DFT results

[r²SCAN+rVV10] α-cristobalite SiO₂(101) at a single-silanol coverage of 4.9 groups/nm², etch step (*O)3Si(NH2) + H2O(g) → (*O)2Si(NH2)(OH) + *OH (H2O breaking the Si-O back bond), 1.63 nm² supercell (remark: this method missed its lab check on barriers): activation barrier relative to the adsorbed reactants = 1.60 eV, energy of the transition state with respect to the infinitely separated reactants = 1.00 eV, activation energy of the reverse reaction = 0.52 eV
[ωB97M-V//r²SCAN+rVV10 with a CCSD(T) cluster correction] hydrogen-covered silicon (001)-2×1 surface with its in-plane lattice parameter changed by +3.0%, reaction Ge2H6(g) + H* → GeH3* + GeH4(g) (exchange with a surface group; the molecule's Ge atom gives one of its own H atoms to the leaving group, and takes the surface's) at a surface Si atom, surface cell area 2.51 nm² (remark: not checked against measurements): activation barrier relative to the adsorbed state = 1.84 eV, E_TS − E(separated reactants) = 1.32 eV, reverse barrier from the adsorbed products = 1.71 eV, overall reaction barrier, maximum energy rise from any state to a subsequent state, including product desorption = 1.84 eV